DFT results

Sr2SOCl2 (C2) was studied in r²SCAN+D3(BJ), where its volume equals 24 Å³ per atom.
Within PBEsol, Al5Rh2Ti (Cm, No. 8) is found to have a volume of 15 Å³ per atom.